{"formula": "amorphous gallium zinc oxide with an atomic Ga:Zn ratio of 5:1", "case": "O atom (neighbours Ga at 1.75 Å (which has 4 O), Ga at 1.78 Å (4 O)), defect-free, melt-quenched sample 5, broadened by 1 eV, energy scale aligned to the experimental peak of ZnO", "xc": "r2SCAN with a full core hole", "remark": "not checked against measurements; a learned potential made the glass", "O K-edge σ_abs at peak 1 of 5 [Mb]": 0.86, "σ_peak (O K-edge, 2nd of 5 peaks) [Mb]": 0.95, "O K-edge XANES intensity at the top of peak 3 of 5 (as a cross section) [Mb]": 0.50, "maximum cross-section of the 4th of 5 peaks in the O K-edge absorption spectrum [Mb]": 0.50, "maximum cross-section of the 5th of 5 peaks in the O K-edge absorption spectrum [Mb]": 0.41}
{"formula": "amorphous InGaZnO_x (In/Ga/Zn molar ratio 3/1/1)", "case": "O atom (of a hydroxyl; neighbours Ga at 1.93 Å (which has 5 O), Ga at 2.11 Å (6 O), In at 2.62 Å (6 O); H at 0.982 Å; 0.98 Å from the defect) at interstitial H (charge +1; as a hydroxyl; nearest metals Ga at 2.4 Å, In at 2.6 Å, Ga at 2.6 Å, In at 2.9 Å and In at 2.9 Å), spectral broadening 1 eV, measured ZnO peak used as the energy calibration standard", "xc": "r2SCAN with a full core hole", "remark": "not checked against measurements; a learned potential made the glass", "O K-edge peak absorption cross section (single peak) [Mb]": 1.22}